First-principles data

PET-OMAD-S (machine-learned potential) gives Zr₃VC₂N₂ (space group P6̄m2, #187) an elastic constant C44 of 145.5 GPa, a Poisson's ratio (Hill average) of 0.254, a longitudinal speed of sound in a polycrystal of 7.846 km/s, a transverse speed of sound in a polycrystal of 4.508 km/s and an elastic Debye temperature of 667.2 K. WC gives AgPt (space group P4/nmm) (on the lattice of RuPt) a computed band gap of 0.00 eV.